Computed values

[r2SCAN meta-GGA] MnCoAl2 (R-3m) (remark: the magnetic order is undecided): magnetic moment = 0.43 Bohr magnetons per atom
[r2SCAN+rVV10] Zn₄P₂BrCl (I-42m): magnetic moment = 0.00 Bohr magnetons per atom
[HSE06 hybrid DFT] Ca3SiO (P63/mmc): magnetic moment = 0.00 Bohr magnetons per atom
[DFT (PBEsol)] alpha-tungsten monoboride: magnetic moment = 0.00 Bohr magnetons per atom
[r2SCAN meta-GGA] Bi₄PdO₆ (Fd-3m): magnetic moment = 0.00 Bohr magnetons per atom
[r2SCAN+U+rVV10] Cr₄O₅F₂ (P-1): magnetic moment = 0.00 Bohr magnetons per atom
[r2SCAN meta-GGA] Ti₁₆Os₁₆Ir₁₆Ga₁₅Ge (I-42m): magnetic moment = 0.00 Bohr magnetons per atom
[r2SCAN+rVV10] CsPt2Te3 (P-3m1): magnetic moment = 0.00 Bohr magnetons per atom
[r2SCAN meta-GGA] CoIr2Zn (Fm-3m): magnetic moment = 0.95 Bohr magnetons per atom
[r2SCAN+rVV10] MgB₂N₂ (R-3m): magnetic moment = 0.00 Bohr magnetons per atom
[r2SCAN meta-GGA] lanthanum nitride (F-43m): magnetic moment = 0.00 Bohr magnetons per atom
[r2SCAN meta-GGA] La₁₇PaZn₁₈Si₁₈ (P-62m): magnetic moment = 0.00 Bohr magnetons per atom
[r2SCAN meta-GGA] Sr2HfO4 (P42/ncm): magnetic moment = 0.00 Bohr magnetons per atom
[r2SCAN+rVV10] Zr₆TlB₁₀Bi (P3m1): magnetic moment = 0.00 Bohr magnetons per atom
[DFT (PBEsol)] Ta₂SbO₆F₃ (I222): magnetic moment = 0.00 Bohr magnetons per atom
[r2SCANh] CuMg30AlTi8N32 (P1): magnetic moment = 0.00 Bohr magnetons per atom
[r2SCAN meta-GGA] RbVF6 (R-3): magnetic moment = 0.00 Bohr magnetons per atom
[HSEsol] SrInBS₄ (I222): magnetic moment = 0.00 Bohr magnetons per atom
[r2SCAN meta-GGA] Na₂₂Ge₄S₉ (P1): magnetic moment = 0.00 Bohr magnetons per atom
[DFT (PBEsol)] CaLaCoNiAl₄ (P2₁/m): magnetic moment = 0.00 Bohr magnetons per atom
[r2SCAN meta-GGA] Pt₆PbSn (I4/mmm): magnetic moment = 0.00 Bohr magnetons per atom
[r2SCAN meta-GGA] KBaPt₄ (F-43m): magnetic moment = 0.00 Bohr magnetons per atom
[r2SCAN meta-GGA] NbAlB (Cmcm): magnetic moment = 0.00 Bohr magnetons per atom
[r2SCAN+rVV10] Sc₅ZrN₄ (P2/m): magnetic moment = 0.00 Bohr magnetons per atom